crystal & symmetry & case & theory & V/N [Å³/atom] \\
\hline
CdPb₃Se₄ & #139 & ordered, space group I4mm & PBEsol & 27.0 \\
Sn₂TiWSe₈ & #12 & ε_biax = -0.5% in the (001) plane & r2SCAN & 25.5 \\